DFT results

r²SCAN predicts that a nearest-neighbor Hf_La–H_i pair in hexagonal La2O3 (defect charge +2, O site with CN = 4, host d(O–La) = 2.37–2.45 Å) (remark: such values missed their lab check, which had only other elements) has an initial-state La 3d binding-energy shift from the perfect crystal (one atom 2.8 Å from the defect's centre) of 0.40 eV, an initial-state La 3d binding-energy shift from the perfect crystal (one atom 3.2 Å from the defect's centre, the lower in value of 2 sorts there) of 0.26 eV, an initial-state La 3d binding-energy shift from the perfect crystal (one atom 3.2 Å from the defect's centre, the higher in value of 2 sorts there) of 0.52 eV, an initial-state La 3d binding-energy shift from the perfect crystal (one atom 3.5 Å from the defect's centre) of 0.20 eV and an initial-state La 3d binding-energy shift from the perfect crystal (one atom 3.8 Å from the defect's centre) of 0.22 eV.